{"formula": "baddeleyite-type hafnium dioxide", "case": "Sr incorporated on the Hf sublattice, charge -2, atom: Hf with 7 O at 2.00 to 2.29 Å, 3.3 Å from the defect", "xc": "HSE06 ΔSCF on r2SCAN geometries", "remark": "such values missed their lab check, which had only other elements; the frozen core may make Hf's shifts 10 to 20% too large", "Hf 4f core-level shift relative to the perfect crystal [eV]": -0.63}